Formula & Symmetry & Case & Functional & Remark & Conduction band minimum below the vacuum level [eV] \\
\hline
LaLu2AlO6 & Pmn21 & (110) surface, 9.3 Å film & GGA-PBEsol & - & 1.73 \\
orthorhombic Cd4HgS5 & Imm2, no. 44 & (010)-oriented surface, 10.3 Å film & MS2 & - & 4.49 \\
trigonal Ga3N2P & P3m1, no. 156 & (11-20)-oriented surface, 8.5 Å film & LDA & - & 4.68 \\
monoclinic Ag2BaSe2SiTe2 & C2, no. 5 & (100)-oriented surface, 11.0 Å film & vdW-DF-cx & doubtful: the cells may differ in a second way, such as a distortion that only some of them made, so their differences needn't come from the stated change & 3.56 \\
ClEuO3Ti & - & (100)-oriented film, about 9 Å thick & r²SCAN & - & 5.76 \\
tetragonal Li4O5U & I4/m, no. 87 & (110)-oriented surface, 14.2 Å film & GGA-PBEsol & - & 3.39 \\
monoclinic InO4Ru & P2/c, no. 13 & (001)-oriented surface, 10.4 Å film & HSE06 & not the ground state & 5.05 \\
orthorhombic CdS4Zn3 & Pmn2_1, no. 31 & (010)-oriented surface, 13.4 Å film & LDA & - & 4.29 \\
trigonal Ga2PSb & P3m1, no. 156 & (11-20)-oriented surface, 8.1 Å film & HSE06 & - & 3.60 \\
In2SSe2 & - & As incorporated on the Se sublattice (As_Se) (site 1 of 2) in a sheet, 1 in 8 & HSE06 & doubtful & 4.86 \\
Al2BAs3 & Imm2 & (010) surface, 5.7 Å film & WC & - & 4.52 \\
tetragonal LiO4PZn & I-4, no. 82 & (100)-oriented surface, 9.5 Å film & HSE06 & - & 3.17 \\
hexagonal CsSbSn & P6_3mc, no. 186 & (11-20)-oriented surface, 6.7 Å film & HSE12s & - & 2.14 \\
Mg2Cd3S3Te2 & R3m & (11-20) surface, 4.3 Å film & HSE06 & - & 3.16 \\
triclinic CdGe2O5 & P-1, no. 2 & (100)-oriented surface, 9.7 Å film & HSE06 & - & 4.50 \\
MoSSe3W & - & two-dimensional crystal & HISS & doubtful & 3.91 \\
monoclinic CdPb3SnTe5 & Cm, no. 8 & (010)-oriented surface, 6.7 Å film & r²SCAN & - & 4.19 \\
trigonal S5SeSn3 & P31m, no. 157 & two-dimensional crystal, 2 layers & LDA & doubtful & 5.29 \\
monoclinic Br2ClInSr & P2_1/m, no. 11 & (010)-oriented surface, 11.8 Å film & r²SCAN+SOC & - & 2.24 \\
monoclinic AsCsF4 & C2, no. 5 & (100)-oriented surface, 19.0 Å film & HSEsol+SOC & - & 1.55 \\
rhombohedral AsHgSb & R3m, no. 160 & (11-20)-oriented surface, 9.7 Å film & HSE06 & - & 3.83 \\
rhombohedral KScSe2 & R-3m, no. 166 & (11-20)-oriented surface, 7.9 Å film & r²SCAN & - & 2.67 \\
orthorhombic AlHg2KS4 & I222, no. 23 & (001)-oriented surface, 12.7 Å film & HSE06 & - & 3.71 \\
monoclinic BGaNP & C2/m, no. 12 & two-dimensional crystal, 3 layers & rVV10 & - & 4.06 \\